DFT results

compound	space group	method	formation energy referenced to the Cmcm phases of RbCuO2 and RbAuO2 [meV per atom]
Rb2CuAuO4	Amm2, No. 38	MACE-MPA-0 (machine-learned potential)	2.019